Calculated properties

With HSE06 hybrid DFT, we obtain for C11b Cr2Al in I4/mmm (-1.6% biaxial strain in the (110) plane) a min. optical phonon freq. at Γ (imag. as negative) of 246.5 1/cm.

With DFT-LDA, we obtain for rhombohedral Pb4CdSTe4 in R-3m, rhombohedral (at p = 8 GPa) a min. optical phonon freq. at Γ (imag. as negative) of 43.67 1/cm.

Calculations on rhombohedral Ca2AsPS6 in R3, rhombohedral with rVV10 yield a min. optical phonon freq. at Γ (imag. as negative) of 42.06 1/cm.

Calculations on delafossite AgAlO2 in R-3m (+4.5% shear strain between [0001] and [11-20]) with SG4 yield a min. optical phonon freq. at Γ (imag. as negative) of 94.95 1/cm, an average high-frequency dielectric constant of 5.976 and a long-wavelength index of refraction (isotropic average) of 2.445.

Calculations on rhombohedral Ba3Sb2O8 in R-3m, rhombohedral (using the Ba3As2O8 cell parameters) with DFT (PBEsol) yield a min. optical phonon freq. at Γ (imag. as negative) of -57.07 1/cm, an average high-frequency dielectric constant of 4.081, a long-wavelength index of refraction (isotropic average) of 2.020 and an optical anisotropy Δn (ne − no) of 0.065.

Calculations on cubic PtAg3 in Pm-3m, cubic with rVV10 yield a min. optical phonon freq. at Γ (imag. as negative) of 105.0 1/cm.

With r2SCAN meta-GGA, we obtain for InAl2P2As in P3m1 (+3% biaxial strain in the (10-10) plane) a min. optical phonon freq. at Γ (imag. as negative) of 63.04 1/cm, an average κL at room temperature of 21.98 W/(m K), a lattice thermal conductivity κ⊥ (normal to c) at room temperature of 26.69 W/(m K), a lattice thermal conductivity parallel to c (300 K) of 12.57 W/(m K) and a directionally averaged lattice thermal conductivity at room temperature without isotope scattering of 22.01 W/(m K).

With HSE06 hybrid DFT, we obtain for Au2InSnSb2 in R3m a min. optical phonon freq. at Γ (imag. as negative) of 34.51 1/cm.

Calculations on SnGeS4 in I-4 (+1.5% biaxial strain in the (100) plane) with PET-OMAD-S (machine-learned potential) yield a min. optical phonon freq. at Γ (imag. as negative) of 72.16 1/cm.

With DFT (PBEsol), we obtain for monoclinic Mg2ScPd2 in C2/m, monoclinic (uniaxially strained by +1.6% along [001]) a min. optical phonon freq. at Γ (imag. as negative) of 83.94 1/cm.

With DFT (PBEsol), we obtain for GaAlN2 in R3m a min. optical phonon freq. at Γ (imag. as negative) of 175.4 1/cm, an average κL at room temperature of 143.7 W/(m K), a lattice thermal conductivity κ⊥ (normal to c) at room temperature of 162.1 W/(m K), a lattice thermal conductivity parallel to c (300 K) of 106.8 W/(m K) and a directionally averaged lattice thermal conductivity at room temperature without isotope scattering of 155.8 W/(m K).

Calculations on trigonal InGa3P3As in P3m1, trigonal with DFT (PBEsol) yield a min. optical phonon freq. at Γ (imag. as negative) of 49.26 1/cm.

With DFT (PBEsol), we obtain for tetragonal VP in I41md, tetragonal a min. optical phonon freq. at Γ (imag. as negative) of 233.2 1/cm.

Calculations on hexagonal Ti2Si3 in P63/mmc, hexagonal with DFT (PBEsol) yield a min. optical phonon freq. at Γ (imag. as negative) of 113.5 1/cm, a phonon-induced electrical resistivity parallel to the basal plane at room temperature of 45.02 uOhm cm, a c-axis electron-phonon resistivity at room temperature of 68.48 uOhm cm, a λep of 0.301 and an electron mean free path λ (300 K) of 5.750 nm.

Calculations on cubic Ni2SiO4 in Fd-3m, cubic (-1.5% equibiaxial strain in (111)) with DFT (PBEsol) yield a min. optical phonon freq. at Γ (imag. as negative) of 164.3 1/cm.

With PET-MAD-S 1.6 (machine-learned potential), we obtain for Ga5AlN5As in P3m1 a min. optical phonon freq. at Γ (imag. as negative) of 59.58 1/cm.

Calculations on orthorhombic Hf2GaP in Cmcm, orthorhombic with r2SCAN meta-GGA yield a min. optical phonon freq. at Γ (imag. as negative) of 57.86 1/cm.

Calculations on Mg2PbSiAs4 in I-4 with HSE06 hybrid DFT yield a min. optical phonon freq. at Γ (imag. as negative) of 64.37 1/cm.

Calculations on cubic RbGaH4 in F-43m, cubic (using the CsGaH4 cell parameters) with DFT (PBEsol) yield a min. optical phonon freq. at Γ (imag. as negative) of -56.91 1/cm, an average high-frequency dielectric constant of 2.612, a long-wavelength index of refraction (isotropic average) of 1.616 and an optical anisotropy Δn (ne − no) of 0.000.

Calculations on orthorhombic Ag2GeS2Te in Cmc21, orthorhombic with r2SCAN meta-GGA yield a min. optical phonon freq. at Γ (imag. as negative) of 24.77 1/cm.

Measurements on MgF2 (P42/mnm) find a thermal conductivity of 15 W/(m K) (293 K), a thermal conductivity of 21 W/(m K) (single crystal, in the basal plane) and a thermal conductivity of 21 W/(m K) (rutile, single crystal, along c, 300 K). With DFT (PBEsol), we obtain for rutile MgF2 in P42/mnm, tetragonal a min. optical phonon freq. at Γ (imag. as negative) of 83.42 1/cm, an average κL at room temperature of 20.13 W/(m K), a lattice thermal conductivity κ⊥ (normal to c) at room temperature of 16.68 W/(m K), a lattice thermal conductivity parallel to c (300 K) of 27.02 W/(m K) and a directionally averaged lattice thermal conductivity at room temperature without isotope scattering of 20.41 W/(m K).

With DFT (PBEsol), we obtain for tetragonal Y4Ge2N in I4/mmm, tetragonal a min. optical phonon freq. at Γ (imag. as negative) of 96.03 1/cm.

With r2SCAN meta-GGA, we obtain for MnCo2Ge in Fm-3m (-4.5% biaxial strain in the (001) plane, other dimensions held) a min. optical phonon freq. at Γ (imag. as negative) of 255.1 1/cm.

Calculations on L10 AuCu (uniaxial strain ∥ [110]: +2%, transverse dimensions constant) with PET-OMat-S (machine-learned potential) yield a min. optical phonon freq. at Γ (imag. as negative) of 134.6 1/cm.